DFT results

When the surface reaction HCl_ad → Cl_ad + H_ad on the mixed Ru–Si termination of RuSi(110) (structure type CsCl) is calculated with r²SCAN+rVV10//rev-vdW-DF2 (remark: the same calculation in rev-vdW-DF2 missed its lab check), the transition-state energy relative to the adsorbed reactant is 0.13 eV and the transition-state energy referenced to the vapour-phase reactant is -0.20 eV.
When the splitting of an adsorbed H₂ molecule into 2 H adatoms on Br-precovered Mo(110), Br coverage 3.6 nm⁻² (1.12 nm² of surface per periodic cell) is calculated with RPBE//rev-vdW-DF2, the transition-state energy relative to the adsorbed reactant is 0.10 eV, the reverse barrier referenced to the products adsorbed separately is 1.03 eV, the transition-state energy referenced to the vapour-phase reactant is -0.04 eV and the transition-state energy relative to that on the clean surface, both referenced to the gas phase is 0.09 eV.